Computed values

We ran HSE06 + SOC on positive charge carriers (holes) in tristrontium dibismuthide (space group No. 148) and found that its thermoelectric power at 600 K and a carrier density of 1e+18 cm⁻³ is 133 μV/K, its thermoelectric power at 600 K and a carrier density of 1e+19 cm⁻³ is 233 μV/K and its thermoelectric power at 600 K and a carrier density of 1e+20 cm⁻³ is 89 μV/K.